First-principles data

low-density a-InGaZnO$_{4}$ model with ρ = 5.24 g·cm⁻³, Ga atom (bonded to 4 O; 3.88 Å from the defect) at an O vacancy holding one H (charge +1; as H on metal; the missing O was bonded to 2 In and 1 Zn; nearest metals In at 2.0 Å, In at 2.1 Å, Zn at 2.2 Å, Zn at 3.1 Å and Ga at 3.2 Å) by LAK on r2SCAN geometries (remark: such values missed their lab check; a learned potential made the glass; the sign means little, as η is near 1) → quadrupole coupling C_Q of ⁷¹Ga 19.7 MHz